DFT results

DFT-r2SCAN gives a neutral Pd antisite on the Au site (site 2 of 2) in Ag5Au4Pd (P4/mmm, no. 123) (40 atoms/cell) a mean density of states in a window of roughly ±0.4 eV centred on E_F of 0.305 states/eV per atom.